Computed values

| crystal | case | functional | remark | result |
|---|---|---|---|---|
| silanol-terminated alpha-cristobalite SiO2 (101) surface, 4.9 OH nm⁻², all single silanols | etch step H(g) → H (on its neighbour O), with none of the surface's bonds parted, though O-Si is stretched to 2.3 Å (the first reaction of H• near the Si-O back bond of (*O)2(*S)SiF; S in place of one of the site's O neighbours), surface unit cell of 1.63 nm² | r2SCAN+rVV10 | this method missed its lab check on barriers; another bond may react more easily; semilocal DFT tends to lower or remove radicals' barriers | energy barrier from the adsorbed state 1.45 eV; transition-state energy vs. reactants at infinite separation 1.37 eV; activation energy of the reverse reaction 0.65 eV; effective activation energy E_a,eff (largest uphill climb from any state to a later one) 1.45 eV |
| F-terminated Ge(110) with one F per top-layer Ge atom | etch step (*Ge)GeF3 + Br(g) → *Ge• + GeBrF3(g) (Br• breaking the last Ge-Ge back bond; once the site has reacted with 2 F2), surface unit cell of 1.36 nm² | rev-vdW-DF2//r2SCAN+rVV10 | r2SCAN+rVV10 missed its lab check on barriers; semilocal DFT tends to lower or remove radicals' barriers | energy barrier from the adsorbed state 0.14 eV |
| NH2/NH-terminated β-Si3N4(0001) (6.0 and 6.0 nm⁻², respectively) | reaction N-H* + N-AlMe(OiPr)* → (N)2Al(OiPr)* + CH4 (later ligand exchange; following N-H* + AlMe2(OiPr) → N-AlMe(OiPr)* + CH4; the grafted Al is bonded to one N and two NH2 of the surface), 1.50 nm² surface cell | r2SCAN+rVV10 | this method missed its lab check on barriers; a higher saddle may lie on the way; other bonds change too | energy barrier 1.02 eV; back-reaction barrier from the surface-bound products 1.16 eV |